Task: estimate the DFT-PBEsol result for a single Cu adatom on Cu(111) with Mn in a quarter of its top layer (remark: the added element's arrangement is assumed).
Answer: shortest distance to an Cu atom at the transition state of the lowest-barrier hop 2.28 Å, perpendicular height at the transition state for the most favourable hop, referenced to the clean surface's highest atom 1.74 Å, Bader charge at the transition state of the lowest-barrier hop -0.02 e and magnitude of the adatom's Hirshfeld magnetic moment (spin only) at the easiest hop's transition state 0.12 μB